formula, space group, theory, result
V₄CrRh, #131, r2SCAN, cell volume per atom 13.2 Å³ per atom
BaSrGa₂Se₅, #61, r²SCAN+rVV10, cell volume per atom 27.4 Å³ per atom
Mg₂Fe₂Se₅, #12, r2SCAN, highest magnetic moment on any atom 3.67 μB; saturation magnetization 0.00 T; energy gain of the FM state over the most stable alternative spin configuration -174 meV per magnetic atom
ScNbFe₃Al, #160, r2SCAN, bulk elastic modulus 132 GPa